Calculated properties

fluorinated monoclinic HfO2(001), with 7.6 bridging F per nm², surface Hf atom (bonded to 4 O and 2 F, and to S of the adsorbate; 1.0 Å below the adsorbate-free surface's top heavy atom) beside intact adsorbed H2S, coverage 0.95 per nm² by HSE06 ΔSCF on r2SCAN+rVV10 geometries (remark: its lab check passed, but had no case like this; one of several forms of this termination; the surface is metastable, as it has a lower form; less sure for a transition metal in a compound) -> Hf 4f7/2 relative binding energy (substrate line set to zero) 0.05 eV